We ran DFT (LDA) on SbVS4 (No. 187) (remark: doubtful: it includes the strain energy of another functional's geometry) and found that its E_form is -0.51 eV/atom.